Computed values

Crystal & Symmetry & Method & Result \\
\hline
LaZn & No. 74 & SCAN+rVV10 & density of states within about 0.2 eV of the Fermi energy 0.821 states/eV per atom; mean carrier speed at the Fermi energy 4.001 10⁵ m/s \\
AlAsGa$_4$N$_4$ & No. 119 & r2SCAN+SOC & calculated electronic band gap 0.00 eV \\